formula & space group & case & measured & method & remark & electron effective mass [electron masses] \\
\hline
B8 baria & - & 12 GPa & BaO (phase not stated) at ambient pressure: electron mass = 0.59 m_e (600 K, Hall mobility) & TASK & - & 0.46 \\
SnPbSSe & Pm & - & - & vdW-DF-cx & - & 0.20 \\
YAlCO & P63mc & - & - & revTPSS & - & 0.46 \\
indium scandium nitride InScN2 & Pmc21 & - & - & r²SCAN & - & 0.35 \\
Li2CdSTe & P3m1 & +1.5% biaxial strain in the (0001) plane & - & WC & - & 0.16 \\
In4S2Se3Te & Pm & - & - & HLE17 & - & 0.38 \\
hexachlorobenzene (perchlorobenzene) & - & (100)-plane biaxial strain: +1% & - & r2SCAN+D3(BJ) & - & 0.81 \\
C23H12F3NO6Se4 & P-1 & on the lattice of C23H12F3NO6S4 & - & rVV10 & doubtful & 5.28 \\